Calculated properties

At the r2SCAN on r2SCAN+rVV10 geometries level, an O atom (bonded to H and Si, and to Rh of the surface) of intact adsorbed SiMe3(OH) on pristine rhodium (111) substrate (adsorption density 1.01 nm⁻²) shows a ground-state q_Bader(O) of -1.42 e, a Bader charge of O with the core hole (hole charge included) of -0.97 e and a ΔN_Bader of the adsorbate (core-hole state minus ground state, overestimates charge transfer) of 0.41.
At the r2SCAN meta-GGA level, Lu on Hf's site next to a vacancy of O in monoclinic HfO2 (P21/c) (charge +1, on the O site with 3 Hf at 2.04 to 2.14 Å) shows a Bader charge of one O atom 3.2 Å from the defect center of -1.38 e, a Bader charge of one Hf atom 3.2 Å from the defect center of 2.61 e, a Bader charge of one O atom 3.3 Å from the defect center of -1.36 e, a Bader charge of one O atom 4.1 Å from the defect center of -1.36 e, a Bader charge of one Hf atom 4.4 Å from the defect center of 2.66 e and a Bader charge of one O atom 4.5 Å from the defect center of -1.34 e.
According to r2SCAN meta-GGA, an Y–La defect pair (Y_Hf–La_Zr) in HfZrO4 (hafnium zirconium oxide) (Pc, monoclinic) (polar orthorhombic phase, Hf and Zr in alternate (001) planes, charge 0, atom: O with 1 Hf at 2.06 Å, 1 Zr at 2.15 Å, 1 La at 2.27 Å and 1 Y at 2.29 Å, 2.3 Å from the defect) has an O Bader charge q (ground state) of -1.33 e and a Bader charge difference Δq of O (defective minus pristine crystal) of 0.01 e.
According to r2SCAN on r2SCAN+rVV10 geometries, a surface O atom (bonded to 2 Ga, and to C of the adsorbate; 0.1 Å above the adsorbate-free surface's top heavy atom) beside intact adsorbed Mo(CO)6 on clean β-Ga2O3(010) surface (adsorption density 0.73 nm⁻²) (remark: the surface is metastable, as it has a lower form) has a ground-state q_Bader(O) of -1.22 e and a Bader charge of O with the core hole (hole charge included) of -0.76 e.
According to r2SCAN on r2SCAN+rVV10 geometries, a surface O atom (bonded to 2 Al, and to Al of the adsorbate; 0.1 Å below the adsorbate-free surface's top heavy atom; one of 2 alike) beside the adsorbed product of the step O-H* + O-AlMe2* → (O)2AlMe* + CH4 (earlier: AlMe3 monomer binds at O-H and loses Me as CH4) on hydroxylated α-Al2O3(0001) slab carrying 15.3 bridging OH groups per square nanometer of surface (adsorption density 0.73 nm⁻²) (remark: the product may have lower forms) has a ground-state q_Bader(O) of -1.65 e, a Bader charge of O with the core hole (hole charge included) of -0.93 e and a range of initial-state O 1s core-level shifts among like atoms (max − min) of 0.17 eV.
According to r2SCAN meta-GGA, a H–Mg defect pair (H_i–Mg_Ti) in rutile TiO2 (in the q = -1 charge state) has a Bader charge of one O atom 1.1 Å from the defect center of -1.35 e, a Bader charge of one O atom 1.8 Å from the defect center of -1.18 e, a Bader charge of one O atom 2.2 Å from the defect center of -1.19 e, a Bader charge of one Ti atom 2.5 Å from the defect center of 2.32 e, a Bader charge of one O atom 2.5 Å from the defect center of -1.18 e and a Bader charge of one O atom 2.7 Å from the defect center of -1.18 e.
At the r2SCAN on r2SCAN+rVV10 geometries level, an O atom (in O3; bonded to O, and to Si of the surface) of reacted O3 (turned into ClO3 (with Cl from the slab, on Si)) on α-cristobalite SiO2(101) surface with 4.9 Cl atoms per nm² (adsorption density 0.61 nm⁻²) (remark: other products may be lower) shows a ground-state q_Bader(O) of -0.85 e.
At the r2SCAN meta-GGA level, Al on La's site next to Si on La's site in hexagonal La2O3 (P-3m1) (charge -1) shows a Bader charge of one O atom 1.5 Å from the defect center of -1.53 e, a Bader charge of one O atom 2.5 Å from the defect center (lower value of the 2 types at that distance) of -1.55 e, an O QTAIM charge (single atom, 2.5 Å from the defect centre, higher-valued of 2 site types there) of -1.36 e, a Bader charge of one O atom 2.9 Å from the defect center of -1.52 e, a Bader charge of one O atom 3.3 Å from the defect center of -1.49 e and a Bader charge of one O atom 3.4 Å from the defect center of -1.56 e.
According to r2SCAN on r2SCAN+rVV10 geometries, a surface O atom (bonded to 2 Zn, and to Zn of the adsorbate; 0.2 Å above the adsorbate-free surface's top heavy atom) beside the adsorbed product of the step O-ZnMe* + H2O → O-Zn(OH)* + CH4 (earlier: ZnMe2 binds at O-H and loses Me as CH4) on hydroxylated wurtzite ZnO(0001), with 5.6 bridging OH per nm² (coverage 0.92 per nm²) (remark: the slab has an unscreened polarization field; the product may have lower forms) has a ground-state q_Bader(O) of -1.21 e and a Bader charge of O with the core hole (hole charge included) of -0.77 e.
According to r2SCAN meta-GGA, a W–Mg defect pair (W_In–Mg_In) in cubic In2O3 (charge +2, on the In site with 6 O at 2.18 Å and the In site with 6 O at 2.13 to 2.23 Å, atom: O with 1 W at 1.85 Å and 2 In at 2.29 to 2.42 Å, 1.9 Å from the defect) has an O Bader charge q (ground state) of -1.17 e and a Bader charge difference Δq of O (defective minus pristine crystal) of 0.12 e.
According to r2SCAN meta-GGA, a Si–Ga defect pair (Si_Ge–Ga_Ge) in rutile GeO2 (charge -1, atom: O with 1 Si at 1.75 Å, 1 Ge at 1.87 Å and 1 Ga at 1.95 Å, 1.8 Å from the defect) has an O Bader charge q (ground state) of -1.43 e and a Bader charge difference Δq of O (defective minus pristine crystal) of -0.14 e.
According to r2SCAN on r2SCAN+rVV10 geometries, a surface O atom (bonded to H and Al; accepting an H bond from N, donating an H bond to O; level with the adsorbate-free surface's top heavy atom) beside reacted HNMe2 (turned into C2H8N (with H from the slab, with no bond to the surface)) on AlN(0001) with 0.75 ML OH and 0.25 ML H2O together capping every top Al atom (adsorption density 1.00 nm⁻²) (remark: the slab has an unscreened polarization field; the surface is metastable, as it has a lower form; other products may be lower) has a ground-state q_Bader(O) of -1.48 e and a Bader charge of O with the core hole (hole charge included) of -0.88 e.